Task: estimate the PBEsol result for neutral Va<sub>O</sub> (3-fold site) in O<sub>6</sub>RbScSe<sub>2</sub> in P6<sub>3</sub>mc, hexagonal (40-atom cell, μ<sub>i</sub> = μ<sub>i</sub>(pure element)).
Answer: E<sub>f</sub> 3.0 eV

Q: What does r2SCAN give for Al<sub>7</sub>Co<sub>5</sub>Cu<sub>2</sub> in P4/mmm, tetragonal?
A: The electronic density of states near the Fermi level (within about 0.4 eV) is 0.380 states/eV per atom.

Task: estimate the WC result for B<sub>4</sub>Y in P4/mbm, tetragonal.
Answer: electronic density of states near the Fermi level (within about 0.4 eV) 0.114 states/eV per atom

Q: What does AM05 give for neutral Va<sub>Ta</sub> in MoTaW<sub>2</sub> in Fm-3m, cubic (calculated in a cell of 32 atoms)?
A: The electronic density of states near the Fermi level (within about 0.4 eV) is 0.593 states/eV per atom.

Task: estimate the rVV10 result for Br<sub>2</sub>I<sub>2</sub>OW in C2/m, monoclinic.
Answer: electronic density of states near the Fermi level (within about 0.4 eV) 0.303 states/eV per atom

Q: What does BEEF-vdW give for Ca<sub>2</sub>NSrZn in P4/mmm, tetragonal?
A: The electronic density of states near the Fermi level (within about 0.4 eV) is 0.699 states/eV per atom.

Task: estimate the AM05+U result for Se<sub>P</sub> (site 2 of 6) in ordered W<sub>0.25</sub>Mo<sub>0.75</sub>P<sub>1.5</sub>As<sub>0.5</sub> in Cm, monoclinic (1/18 substitution).
Answer: electronic density of states near the Fermi level (within about 0.4 eV) 0.147 states/eV per atom

Task: estimate the MACE-MPA-0 (machine-learned potential) result for a (11-20)-oriented C<sub>4</sub>Hf<sub>2</sub>SiTi surface in P3m1, trigonal (6.8 Å thick film).
Answer: specific surface energy 1.5 J/m²

Q: What does r2SCAN+D3(BJ) give for a sheet of Lu2CCl2 in R-3m (1 layer)?
A: The effective mass of electrons is 0.33 mₑ.

Q: What does SCAN+rVV10 give for O<sub>S</sub> in CuAu-ordered AlCuS<sub>2</sub> (1/32 substitution)?
A: The computed largest spacing between adjacent energy levels near the Fermi level is 1.803 eV and the computed energy gap between occupied and unoccupied states is 1.803 eV.
Experiment gives undoped AlCuS2 (chalcopyrite, I-42d) a band gap of 3.49 eV (direct).

Q: What does HSE12s give for the (100) surface of Pt2PdB in Cmcm (5.1 Å film)?
A: The WF is 5.1 eV.

Task: estimate the r2SCAN result for neutral Ca<sub>Zn</sub> in ordered Sr<sub>0.5</sub>Ca<sub>0.5</sub>ZnSi in P-3m1, trigonal (24-atom cell, μ<sub>i</sub> = μ<sub>i</sub>(pure element)).
Answer: E<sub>f</sub> 1.9 eV

Q: What does HSE06 give for Ga<sub>Hg</sub> (site 3 of 4) in Hg<sub>4</sub>Se<sub>2</sub>Te<sub>5</sub>Zn<sub>3</sub> in Cm, monoclinic (1/12 substitution)?
A: The computed energy gap between occupied and unoccupied states is 0.000 eV.

Q: What does PET-OMat-S (machine-learned potential) give for Ta3Ti2WRu6 in Imm2?
A: The V/N is 15 Å3/atom.

Task: estimate the r2SCAN result for a (100) surface slab of InSeTl (approximately 11 Å thick, indexed in the ordered unit cell, with K on the outermost Tl sites).
Answer: electron affinity 1.8 eV

Task: estimate the PET-MAD-S 1.6+D3(BJ) (machine-learned potential) result for CsKS in P4/nmm, tetragonal.
Answer: formation enthalpy -1.3 eV atom⁻¹